Calculated properties

Within r2SCAN+rVV10, cubic CoSi2(111) on cubic Au(111) is found to have a work of separation (WoS) of 2.55 J/m², a closest atomic contact across the interface of 2.39 Å and a Φ(CoSi2) − Φ(Au) of -0.0978 eV.